According to PBEsol + non-self-consistent spin-orbit coupling on rescaled r²SCAN geometries, tantalum carbide in Fm-3m (remark: not checked against measurements) has a bulk ballistic conductance per area at 300 K (along [1-10]) of 1.08 ×10¹⁵ S/m².